ordered NiSe0.5S1.5, freestanding sheet
functional: HISS
calculated largest energy gap near the Fermi level: 0.989 eV
calculated occupied-unoccupied gap: 0.989 eV

Sr2ZnO2I2 [I4/mmm, tetragonal], freestanding sheet, thickness 1 layer
functional: r²SCAN+D3(BJ)
conduction band minimum below the vacuum level: 3.25 eV

CaPtGa2, film with its surfaces parallel to the (010) planes, ≈10 Å thick, Ca → Ba substitution at the outermost Ca sites
functional: LDA
electron work function: 2.07 eV

Ir2Zn2Ga [P4/mbm, tetragonal]
functional: optPBE-vdW
density of states within about 0.4 eV of the Fermi energy: 0.288 states/eV per atom

MnIr4 (001) [I4/m, tetragonal], 7.6 Å thick film
functional: HSE06
remark: not the ground state; doubtful: it includes the strain energy of another functional's geometry
surface energy: 2.91 J m-2

DyOs2Si2 [I4/mmm, tetragonal]
functional: HSE06
density of states within about 0.4 eV of the Fermi energy: 0.795 states/eV per atom
spin polarisation of the electronic states near the Fermi level: -46.58 %
highest spin moment of any atom: 4.814 Bohr magnetons

Ba2Au5Ga, film with its surfaces parallel to the (100) planes, about 10 Å thick, orientation given in the ordered crystal's axes, with zinc in place of the outermost gold
functional: r2SCAN
calculated bandgap energy: 0.00 eV

Hf3TiV6Mo4 [Cm, monoclinic]
functional: HSE06
E_f: 0.11 eV per atom

Ti2Ag3 (100) [P4/nmm, tetragonal], 5.0 Å thick film
functional: PBEsol
net magnetic moment μ: 0.33 μ_B/atom

Re2SeTe3 [P-1]
functional: r²SCAN+rVV10
lattice parameter along the a axis: 6.949 Å
unit-cell parameter b: 7.121 Å
unit-cell edge length c: 7.156 Å

RuNi3Si4 [R3], neutral Si vacancy (next to 5 Ni, 2 Ru and 6 Si), 32-atom cell
functional: HSE06
density of states within about 0.4 eV of the Fermi energy: 0.214 states/eV per atom

Ti6TaCo5 [Immm, orthorhombic]
functional: optB88-vdW
density of states within about 0.4 eV of the Fermi energy: 0.977 states/eV per atom
spin polarisation of the electronic states near the Fermi level: 7.85 %
highest spin moment of any atom: 0.507 Bohr magnetons